First-principles data

formula	space group	functional	result
orthorhombic Sc2CoAuGa4	Amm2	r²SCAN	Sc 3d orbital occupancy per atom 1.9; Sc 3d-band center vs. EF (occupied states) -2.00 eV; Co 3d orbital occupancy per atom 8.0; Co 3d-band center vs. EF (occupied states) -1.29 eV; Au 5d orbital occupancy per atom 9.4; Au 5d-band center vs. EF (occupied states) -5.92 eV
triclinic C30H30Gd2N2O16	P-1	r2SCAN+rVV10	N 2p orbital occupancy per atom 2.9; VBM-referenced center of mass of the occupied N 2p partial DOS -3.91 eV; H 1s orbital occupancy per atom 0.6; VBM-referenced center of mass of the occupied H 1s partial DOS -5.09 eV; Gd 5d orbital occupancy per atom 1.1; VBM-referenced center of mass of the occupied Gd 5d partial DOS -3.44 eV
rhombohedral KAg2RhF6	R-3	r²SCAN	F 2p orbital occupancy per atom 5.6; VBM-referenced center of mass of the occupied F 2p partial DOS -4.47 eV
tetragonal Mg4Ga15Al	P4/mmm	r²SCAN	Ga 4s orbital occupancy per atom 1.3; Ga 4s-band center vs. EF (occupied states) -5.63 eV; Ga 4p orbital occupancy per atom 2.1; Ga 4p-band center vs. EF (occupied states) -4.07 eV; Al 3p orbital occupancy per atom 1.8; Al 3p-band center vs. EF (occupied states) -5.12 eV
Y2PtAl8	P4/mmm	r²SCAN	Y 4d orbital occupancy per atom 2.7; Y 4d-band center vs. EF (occupied states) -2.64 eV; Pt 5d orbital occupancy per atom 9.0; Pt 5d-band center vs. EF (occupied states) -5.17 eV; Al 3p orbital occupancy per atom 2.1; Al 3p-band center vs. EF (occupied states) -3.58 eV
SrFe2P2	I4/mmm	r²SCAN	Fe 3d orbital occupancy per atom 6.8; Fe 3d-band center vs. EF (occupied states) -2.78 eV; P 3p orbital occupancy per atom 4.2; P 3p-band center vs. EF (occupied states) -3.90 eV
tetragonal Sc2AgSn4	I4/mmm	r²SCAN	Sn 5p orbital occupancy per atom 2.9; Sn 5p-band center vs. EF (occupied states) -3.09 eV
monoclinic YIn3Te6	P2_1/m	r2SCAN+rVV10	Y 4d orbital occupancy per atom 1.9; In 5s orbital occupancy per atom 1.1; VBM-referenced center of mass of the occupied In 5s partial DOS -5.87 eV; In 5p orbital occupancy per atom 1.7; Te 5s orbital occupancy per atom 1.7; VBM-referenced center of mass of the occupied Te 5s partial DOS -10.96 eV
monoclinic Mn2Au8Ga	C2/m	r²SCAN	Mn 3d orbital occupancy per atom 5.4; Mn 3d-band center vs. EF (occupied states) -3.60 eV; Au 5d orbital occupancy per atom 9.7; Au 5d-band center vs. EF (occupied states) -4.76 eV; Ga 4s orbital occupancy per atom 1.5; Ga 4s-band center vs. EF (occupied states) -6.30 eV
orthorhombic MoPt2Ge2Si	Pmc2_1	r²SCAN	Ge 4p orbital occupancy per atom 2.7; Ge 4p-band center vs. EF (occupied states) -4.42 eV; Si 3p orbital occupancy per atom 2.7; Si 3p-band center vs. EF (occupied states) -4.50 eV
orthorhombic LaAsS	Pnma	r²SCAN	S 3p orbital occupancy per atom 4.7; VBM-referenced center of mass of the occupied S 3p partial DOS -2.61 eV
Ba3TeO6	Fm-3m	r²SCAN	Ba 5p orbital occupancy per atom 5.9; VBM-referenced center of mass of the occupied Ba 5p partial DOS -11.12 eV; Te 5s orbital occupancy per atom 0.7; VBM-referenced center of mass of the occupied Te 5s partial DOS -8.32 eV; Te 5p orbital occupancy per atom 1.2; VBM-referenced center of mass of the occupied Te 5p partial DOS -4.31 eV
orthorhombic SrPt5Ga2	Immm	r²SCAN	Pt 5d orbital occupancy per atom 9.1; Pt 5d-band center vs. EF (occupied states) -3.22 eV; Ga 4s orbital occupancy per atom 1.3; Ga 4s-band center vs. EF (occupied states) -7.19 eV; Ga 4p orbital occupancy per atom 2.2; Ga 4p-band center vs. EF (occupied states) -4.18 eV
monoclinic LaMn3Si2	C2/m	r²SCAN	Si 3p orbital occupancy per atom 3.3; Si 3p-band center vs. EF (occupied states) -3.09 eV
tetragonal La2NiAgC	P4/mmm	r²SCAN	La 5d orbital occupancy per atom 2.2; La 5d-band center vs. EF (occupied states) -2.24 eV; La 4f orbital occupancy per atom 0.2; La 4f-band center vs. EF (occupied states) -2.07 eV; Ni 3d orbital occupancy per atom 8.6; Ni 3d-band center vs. EF (occupied states) -2.49 eV
chalcopyrite CdSnSb2	-	r2SCAN+rVV10	Cd 4d orbital occupancy per atom 10; Cd 4d-band center vs. EF (occupied states) -8.91 eV; Sn 5s orbital occupancy per atom 1.4; Sn 5s-band center vs. EF (occupied states) -8.11 eV; Sn 5p orbital occupancy per atom 2.4; Sb 5s orbital occupancy per atom 1.7